Calculated properties

Ni9Si2Sb (P4/mmm, tetragonal), neutral antisite antimony on the nickel sublattice (site 4 of 4), vs. pure elements, 48 atoms/cell
functional: r2SCAN+rVV10
formation enthalpy: 3.14 eV

Ta8Zn (I4/mmm), (100) surface, 9.6 Å film
functional: HSE
electron work function: 3.80 eV

Ba2PtSi (R3m, rhombohedral), (11-20) face, 6.5 Å thin film
functional: HSE
N(E) within ~0.2 eV of E_F: 0.846 states/eV per atom

HfTa7C8 (P2/m, monoclinic), neutral antisite hafnium on the tantalum sublattice (site 2 of 5), 32-atom host supercell
functional: r2SCAN+SOC
N(E) within ~0.4 eV of E_F: 0.286 states/eV per atom